Simulation summary

Calculations on Ge6 Ta2 Zr1 (C222) with WC (remark: doubtful: it includes the strain energy of another functional's geometry) yield a mixing energy relative to ZrGe2 and TaGe2 in the P6222 structure of -15.13 meV atom⁻¹.